First-principles data

Mo3SnS5Se3 (P3m1); rVV10 (remark: doubtful: the gap is so narrow that the bands may be crossed or inverted); calculated smallest direct gap 0.492 eV